First-principles data

With r2SCAN+rVV10, we obtain for I4/mmm OsAl2(110) on F-43m GaAs(110), fit 3 an ideal work of separation (W_sep) of 1.77 J/m^2, a shortest distance across the interface of 2.47 Å and an interface dipole potential step ΔV of -0.0543 eV.